Calculated properties

PET-OMat-S (machine-learned potential) run on Co2Ni2In2BiSb in Pm, 1 + 1 superlattice finished: Debye temperature from elastic constants = 257.6 K
DFT (r2SCAN) run on Ba3SrCa4Sn2Si2 in Pm, 1 + 1 superlattice finished: volume = 34.9 A^3/atom